formula & system & method & remark & result \\
\hline
a free-standing (111) film of 3 cation layers cut from cubic P-43m ZrO2 & bare, held to its symmetry & r2SCAN+rVV10 & not checked against measurements; keeps its phase only while its symmetry is held & effective coordination number in cation layer 1 (counted from the face with the higher vacuum level) 6.5; effective coordination number in cation layer 2 (counted from the face with the higher vacuum level) 7.5; effective coordination number in cation layer 3 (counted from the face with the higher vacuum level) 6.4 \\
a free-standing (110) film of 8 cation layers cut from monoclinic (P21/c) HfO2 & with 1 × (O replaced by 2 F) on each face per 38 Å² cell & r2SCAN+rVV10 & not checked against measurements & effective coordination number in cation layer 1 (counted from the surface, mean of both faces) 5.8; effective coordination number in cation layer 2 (counted from the surface, mean of both faces) 6.8; effective coordination number in cation layer 3 (counted from the surface, mean of both faces) 6.7; effective coordination number in cation layer 4 (counted from the surface, mean of both faces) 6.8 \\